First-principles data

Task: estimate the DFT (PBE) result for Ga3PSb2 (Imm2).
Answer: volume 26.6 Å³/atom